DFT-LDA predicts that LiAgTe [P-6m2] has a lowest optical phonon frequency at Γ (imaginary shown as negative) of -39.41 1/cm.

HSE predicts that ZrHfSi [P6_3/mmc] has a volume of 18 Å³ per atom.